crystal; space group; system; theory; remark; surface energy σ [J/m²]
cristobalite-type boron arsenate (100) surface; I-4, tetragonal; 9.0 Å thick film; PET-OMat-S (machine-learned potential); -; 1.33
GaBNSb; P3m1; (11-20) surface, 5.2 Å film; DFT (PBE); doubtful: it includes the strain energy of another functional's geometry; 0.35
TiBrCl; P4/nmm; (100) surface, 4.6 Å film; DFT (PBEsol); doubtful: it includes the strain energy of another functional's geometry; 0.28
WNb; Cmmm; (010) surface, 13.7 Å film; DFT (r2SCAN); doubtful: it includes the strain energy of another functional's geometry; 2.79
Heusler SnCo₂Zr (110) surface; -; 8.8 Å thick film; PET-OMat-S (machine-learned potential); -; 1.50
TaTiC₂ (11-20) surface; R-3m, rhombohedral; 9.3 Å thick film; DFT (r2SCAN); -; 3.80
InGaN2; Pmn21; (100) surface, 10.0 Å film; DFT (PBEsol); -; 1.41
ZnSiN2; P3m1; (11-20) surface, 4.6 Å film; DFT (PBEsol); -; 1.49
Cd3SeTe2; Imm2; (100) surface, 6.8 Å film; WC; doubtful: it includes the strain energy of another functional's geometry; 0.33
Pb4SnSe5; I4/mmm; (100) surface, 8.6 Å film; r2SCAN+rVV10; doubtful: it includes the strain energy of another functional's geometry; 0.42
CrNaSe₂ (11-20) surface; R-3m, rhombohedral; 7.4 Å thick film; PET-OMat-S (machine-learned potential); -; 0.59
ScNbO4; Pmn21; (100) surface, 5.1 Å film; DFT (PBEsol); -; 0.96
NiCo₂Ti₃Si₃ (110) surface; Amm2, orthorhombic; 5.2 Å thick film; DFT (r2SCAN); doubtful: it includes the strain energy of another functional's geometry; 2.74
cesium iodide (001) surface; Fm-3m, cubic; 15.6 Å thick film; DFT (LDA); -; 0.11
ZrCdN₂ (10-10) surface; R-3m, rhombohedral; 5.7 Å thick film; PET-MAD-S 1.6 (machine-learned potential); -; 2.08
Sn₈CuAu (010) surface; C222, orthorhombic; 17.4 Å thick film; DFT (r2SCAN); doubtful: it includes the strain energy of another functional's geometry; 0.41
Pd₂ScNa (110) surface; P4/mmm, tetragonal; 6.8 Å thick film; PET-OMAD-S (machine-learned potential); -; 0.95
PdMnTe₂ (10-10) surface; P-3m1, trigonal; 10.7 Å thick film; DFT (PBEsol); -; 0.55
Ga2PBi; R3m; (11-20) surface, 4.2 Å film; DFT (PBE); -; 0.24
Hg₂MgTe₃ (100) surface; I-4m2, tetragonal; 9.2 Å thick film; SevenNet-l3i5 (machine-learned potential); -; 0.14
MoTi (010) surface; Cmmm, orthorhombic; 11.7 Å thick film; DFT (PBE); -; 2.18
KCsSiF₆ (110) surface; F-43m, cubic; 9.1 Å thick film; PET-MAD-S 1.6 (machine-learned potential); -; 0.17
Al₃NiPt (11-20) surface; P3m1, trigonal; 8.2 Å thick film; SevenNet-0 (machine-learned potential); -; 1.10
orthorhombic diiron nitride (001) surface; -; 4.7 Å thick film; DFT (PBEsol); doubtful: it includes the strain energy of another functional's geometry; 1.88